Computed values

crystal; space group; system; functional; result
orthorhombic Al6Mn; -; point defect Cu_Mn, 1/4 substitution; DFT-HSE06; density of electronic states g(E) within roughly 0.4 eV on either side of the Fermi level 0.258 states/eV per atom
Cu3Nb12Pb; Fm-3; -; optPBE-vdW; density of electronic states g(E) within roughly 0.4 eV on either side of the Fermi level 1.236 states/eV per atom
CoPPd; P4/nmm; point defect Mn_Co, 1/8 substitution; r2SCAN+rVV10; density of electronic states g(E) within roughly 0.4 eV on either side of the Fermi level 0.366 states/eV per atom
Al2Ca3Si2; C2/m; -; DFT (LDA); density of electronic states g(E) within roughly 0.4 eV on either side of the Fermi level 0.339 states/eV per atom
MoN6Ta2W3; P3m1; point defect V_N^0 (next to 4 W), supercell size: 48 atoms; DFT-HSE06; density of electronic states g(E) within roughly 0.4 eV on either side of the Fermi level 0.414 states/eV per atom
Al3Ga2; R-3m; point defect Pb_Al (next to 6 Al and 6 Ga), 1/21 substitution; DFT-r2SCAN; density of electronic states g(E) within roughly 0.4 eV on either side of the Fermi level 0.353 states/eV per atom
AgB4Cu8Pd23; P4mm; -; DFT-HSE06; density of electronic states g(E) within roughly 0.4 eV on either side of the Fermi level 0.278 states/eV per atom
FeGa2Ir2MgTi2; P-4m2; point defect Fe_Mg^0, supercell size: 32 atoms; DFT-r2SCAN; "density of electronic states g(E) within roughly 0.4 eV on either side of the Fermi level 0.556 states/eV per atom; spin polarisation of the electronic states near the Fermi level -4.36 %; total spin magnetic moment of the cell 5.975 μ_B; maximum site-projected spin moment 2.039 μ_B"